Formula; Case; Method; Remark; Infrared intensity (per cell, summed over both in-plane directions) [km/mol]
alpha-cristobalite SiO₂ (101) surface carrying 4.9 × 10¹⁴ single silanols/cm²; band of the torsion of OH bonded to Si (one mode per cell) at the reacting site before the step O-HfCl3* + HCOOH → O-HfCl2(O2CH)* + HCl (earlier: HfCl4 binds at O-H and loses Cl as HCl), 1.6 nm² per periodic cell; GGA-PBEsol; "not checked against measurements; rough, from few k-points"; 120